{"formula": "Ba5Te4Se", "sg": "Immm", "case": "at 300 K", "xc": "r2SCAN+rVV10", "frequency below which heat is carried in 100 nm grains (50%) [cm-1]": 52, "frequency below which heat is carried in 100 nm grains (90%) [cm-1]": 88}
{"formula": "intermetallic BaPb", "sg": "Cmcm", "xc": "HSE06 + SOC", "undoped Seebeck coefficient (300 K) [μV/K]": -6, "undoped Seebeck coefficient (600 K) [μV/K]": -12, "undoped Seebeck coefficient (900 K) [μV/K]": -18}